Simulation summary

Sc₂ZrGaC (#123), lattice fixed to that of Sc₂TiGaC by DFT (PBEsol) (remark: without LO-TO splitting) => ω_max(Γ) 798 cm⁻¹